First-principles data

orthorhombic Sn2Mn5Ti in Amm2, +1.5% biaxial strain in the (100) plane | GGA-PBE (remark: doubtful) | longest Ti bond length in the first coordination shell: 3.065 Å | lattice strain perpendicular to the (100) planes: -0.886 %
monoclinic Ti2GeSi3 in P2/c, +1% biaxial strain in the (001) plane | GGA-PBEsol | longest Ti bond length in the first coordination shell: 3.263 Å | lattice strain perpendicular to the (001) planes: -0.245 %
monoclinic VTiGeSi3 in C2, +1.6% uniaxial strain along [001] | GGA-PBE | longest Ti bond length in the first coordination shell: 2.803 Å | average lateral strain: -0.320 %
monoclinic TiSiO4 in C2, +1.5% biaxial strain in the (001) plane | GGA-PBE | longest Ti bond length in the first coordination shell: 1.826 Å | lattice strain perpendicular to the (001) planes: -1.580 %
monoclinic PtTi3Si4 in Pm, -3% uniaxial strain along [001] | r²SCAN | longest Ti bond length in the first coordination shell: 2.740 Å | average lateral strain: 0.983 %
C54-TiSi2, -0.8% biaxial strain in the (010) plane | GGA-PBE | longest Ti bond length in the first coordination shell: 2.787 Å | lattice strain perpendicular to the (010) planes: 0.131 %
orthorhombic Ti2HfBaO7 in Imma, at 16 GPa | r²SCAN | longest Ti bond length in the first coordination shell: 1.989 Å | relative volume change: -7.366 %
orthorhombic Ti3HfO8 in Cmmm, +0.75% uniaxial strain along [010] | GGA-PBEsol | longest Ti bond length in the first coordination shell: 2.031 Å